DFT results

sinoite (Si2N2O), N_O center, charge +1, spin 1, about Cs symmetry, nucleus: Si with 1 O at 1.62 Å and 3 N at 1.71 to 1.74 Å, 4.17 Å from the atom with the most spin, mean of 2 alike
functional: PBEsol on HSE06 geometries
remark: HSE06, which gave the structure, may spread the hole too far; the isotropic part lacks core polarization
isotropic hyperfine interaction with the ²⁹Si nucleus: -3.32 MHz
²⁹Si dipolar hyperfine coupling T (A∥ = a_iso + 2T): -0.37 MHz

an adlayer of CH on Ir(211), 1.09 nm² cell
functional: RPBE//rev-vdW-DF2
remark: lies above a mixture of thinner and denser layers in rev-vdW-DF2
E_form per adsorbate (mean, 13.7 nm⁻², reference states CH4(g), H2(g)): 1.61 eV

Cu6BaAs2 (P4/mmm), structure optimized with r2SCAN
functional: PBEsol + Boltzmann transport with a constant relaxation time
remark: the same calculation in r2SCAN missed its lab check on Hall coefficients for a constant mean free path
low-field Hall coefficient R_0 for H ∥ a at T = 295 K: 5.47 ×10⁻¹⁰ m³/C
ordinary Hall coefficient R_0 in the low-field limit (T = 295 K, H ∥ c, negative for electrons): -3.88 ×10⁻¹⁰ m³/C
direction-averaged ordinary low-field Hall coefficient R_H at 295 K (negative for electrons): 2.36 ×10⁻¹⁰ m³/C

antiparallel vdW heterojunction of 1L SnSe2 on 1L HfSe2 during interlayer slip from AbC-AcB to AbC-BaC, stacking listed bottom to top, anions in uppercase, layers strained to a common in-plane lattice constant
functional: r²SCAN+rVV10
remark: not checked against measurements
unit-cell parameter: 3.781 angstrom
ε_biax(HfSe2 layer): 0.87 %
ε_biax(SnSe2 layer): -0.91 %
change in the electrostatic potential offset (upper vacuum plateau minus lower): -85.2 mV
switchable out-of-plane polarization P_2D (half the absolute change in dipole per area): 0.377 pC/m
interlayer binding energy (in AbC AcB stacking): 16.51 meV/Å²

gas-phase dissociation Cu(NHMe) → Cu + NHMe
functional: ωB97M-V//ωB97X-D3(BJ)
remark: not checked against measurements
bond dissociation energy (BDE) at 0 K: 2.15 eV

SiC (polytype 3C, space group F-43m, dopant Sb, Si-site dopant occupancy 6.25%, concentration 3.0×10²¹ cm⁻³), without spin-orbit coupling, periodic arrangement of neutral dopant atoms, undoped bulk r2SCAN cell dimensions
functional: HSE06 on r²SCAN geometries
remark: this method missed its lab check
E_F relative to the VB edge: 3.098 eV
electron Drude effective mass: 0.397 mₑ
bare free-carrier plasmon energy: 3.24 eV

Si (001) (2×1 phase, H-capped elsewhere), band of the O-H stretch of OH bonded to Ge (one mode per cell) at the reacting site after the step H2O(g) → OH* + H* (at the two atoms of one dimer (bare Ge and bare Ge)), cell covering 2.4 square nanometres
functional: rev-vdW-DF2
remark: the product may have lower forms
harmonic frequency ω: 3653 1/cm

Mo_Rh in the outermost atomic layer of Rh(100)
functional: BEEF-vdW on rescaled rev-vdW-DF2 geometries
remark: the same calculation in rev-vdW-DF2 missed its lab check on pure metals
substitutional energy of Mo at the Rh site (μ_Mo and μ_Rh from the pure solids): -0.12 eV
segregation energy E_seg with respect to the same type of site at a depth of 3.7 Å (negative if this site is favoured): 0.65 eV

monoclinic HfO2 (P21/c), Ti_Hf–O_i pair, charge-state-specific ground-state geometry
functional: DD-r²SCAN
remark: the supercell may bias an open shell's anisotropy; not checked against measurements
lowest eigenvalue of the elastic dipole tensor in charge state +1, with the Fermi level at the VBM (positive for lattice expansion): -8.5 eV
intermediate principal double-force moment of the defect (elastic dipole, positive = expansive), charge +1, Fermi level at the top of the valence band: 5.0 eV
P_1 in the +1 charge state for E_F = E_v (elastic dipole principal values ordered P_1 ≥ P_2 ≥ P_3, positive for dilatation of the crystal): 7.7 eV

a 6-atom Co cluster on monolayer WSe2, lowest form found, unreacted with the surface
functional: rev-vdW-DF2
remark: the same calculation in r2SCAN+rVV10 missed its lab check; rests on an intact structure that is metastable against reacting with the surface
E_b/n relative to isolated adatoms (positive = attractive): 1.04 eV
E_detach (one atom to an isolated adatom): 2.02 eV
energy per atom relative to the bulk metal: 2.05 eV
energy released per atom on forming the adsorbed cluster from free gas-phase atoms (positive if exothermic): 3.12 eV
fragmentation energy into adsorbed clusters of 4 and 2 atoms: 2.17 eV
fragmentation energy into adsorbed clusters of 3 and 3 atoms: 3.07 eV

surface-bound CH3NH on silicon-terminated Mo5Si3(110)
functional: rev-vdW-DF2
q_ads (Bader): -0.42 e
ΔΦ_ads at an area of 1.01 nm² per adsorbate: -0.46 eV
wavenumber of the stiffest harmonic adsorbate mode: 3349 1/cm

an SnS-type monolayer of GeS, uniform polarization reversal at fixed lattice
functional: r2SCAN
remark: not checked against measurements
FE switching barrier height: 678.17 meV per 4-atom cell